First-principles data

Q: What does r2SCAN+rVV10 give for SnS2 (space group P63/mmc)?
A: The mh (∥ ab) is 1.1 m_e and the hole effective mass along the c axis is 1.0 m_e.

Task: estimate the r2SCAN+U result for RaMnP2O7 (space group No. 2).
Answer: hole effective mass at 4° from [110] 22 m_e

Task: estimate the r2SCAN+rVV10 result for Ba6Te3Se2S (space group No. 12).
Answer: mh* (∥ b) 0.69 m_e, hole effective mass at 23° from [101] 0.71 m_e and hole effective mass at 18° from [10−1] 1.1 m_e

Q: What does r²SCAN give for strontium magnesium fluoride (space group No. 63)?
A: The hole effective mass along the a axis is 3.4 m_e and the hole effective mass along the c axis is 22 m_e.

Q: What does r²SCAN give for K3AgMg2F9 (space group No. 12)?
A: The mh* (∥ b) is 2.5 m_e.

Q: What does r2SCAN+U give for ZnMn2F6 (space group Pnnm)?
A: The hole effective mass along the c axis is 11 m_e, the mh* (∥ b) is 20 m_e and the hole effective mass along the a axis is 28 m_e.

Q: What does r2SCAN+rVV10 give for Cs6HCl2F3 (space group No. 12)?
A: The mh* (∥ b) is 6.1 m_e and the hole effective mass along the c axis is 30 m_e.

Task: estimate the r²SCAN result for ZnTiSb2O6 (space group No. 1).
Answer: effective hole mass at 24 degrees from the direction perpendicular to the a–c plane 0.97 m_e, hole effective mass at 10° from [10−1] 4.3 m_e and hole effective mass at 21° from [101] 9.7 m_e